Calculated properties

a free-standing (101) film of 6 cation layers cut from tetragonal (P42/nmc) ZrO2, indexed on a 3.6 × 3.6 × 5.2 Å cell, bare, doped with 1 Sn for Zr per 45 Å² cell, dopants in the second cation layer by one-shot HSE06 on r2SCAN+rVV10 orbitals and geometries (remark: the same calculation in r2SCAN+rVV10 missed its lab check) => segregation energy from the film's middle (negative if favorable) -0.059 eV per Sn